First-principles data

| Crystal | Space group | Case | Theory | Substitution energy [eV] |
|---|---|---|---|---|
| Sc₇YN₈ | P2/m | O atom occupying a N lattice site (O_N) (site 2 of 4), site fraction 1/16 | MACE-MPA-0 (machine-learned potential) | -3.4 |
| PtSnS₂Se₂ | P3m1 | P atom occupying a Se lattice site (P_Se) (site 1 of 4), site fraction 1/12 | r2SCAN+D3(BJ) | 0.8 |